{"formula": "hexagonal Sr₄Cu₄AsPBi₂", "sg": "P6̄m2", "xc": "optB88-vdW", "remark": "doubtful: it includes the strain energy of another functional's geometry", "energy of formation [eV/atom]": -0.68}
{"formula": "tetragonal cesium uranium oxide (Cs₂UO₄)", "sg": "I4/mmm", "case": "+0.75% biaxial strain in the (001) plane", "xc": "r2SCAN", "strain normal to the (001) plane [%]": -0.585}
{"formula": "monoclinic Pb₂Ge₃O₈", "sg": "C2/m", "xc": "SevenNet-l3i5 (machine-learned potential)", "remark": "without LO-TO splitting", "top optical phonon [cm-1]": 650}
{"formula": "trigonal platinum tin molybdenum sulfide (PtSnMoS₆)", "sg": "P3m1", "xc": "MACE-MPA-0 (machine-learned potential)", "remark": "doubtful: it includes the strain energy of another functional's geometry", "energy of formation [eV/atom]": -0.36}